[GGA-PBEsol] Al2AsCa4Ge2P [Pm], lattice parameters set to Sr4Al2Ge2AsP values: calculated smallest direct gap = 0.516 eV